Simulation summary

compound, theory, remark, "Arrhenius activation energy for diffusion, including any point-defect formation term [eV]"
volume diffusion of Au in fcc Ir, DFT (r2SCAN), this method missed its lab check, 3.96